DFT results

wurtzite GaN (space group P63mc), As on N's site next to interstitial H, charge 0, spin 1/2, about Cs symmetry
functional: DD-PBE0 on HSE06 geometries
remark: this charge is never the stable one
net spin on all the As atoms: 0.01 electrons
net spin on all the Ga atoms: 0.33 electrons
net spin on all the H atoms: 0.23 electrons
net spin on all the N atoms: 0.43 electrons

zinc-blende GaAs (space group F-43m), Pd on Ga's site, charge -1, spin 1, about C3v symmetry
functional: HSE06 hybrid DFT
remark: the ground state is unsure; sensitive to the k-mesh
net spin on all the As atoms: 1.02 electrons
net spin on all the Ga atoms: 0.26 electrons
net spin on all the Pd atoms: 0.72 electrons